Simulation summary

At the r2SCAN+rVV10 level, the thallium iron sulfide TlFe3S3 (P-3, trigonal) shows a formation energy from the elements of -0.44 eV per atom.

At the r2SCAN+rVV10 level, LiMoNS (Cm, monoclinic) shows a formation energy from the elements of -0.94 eV per atom.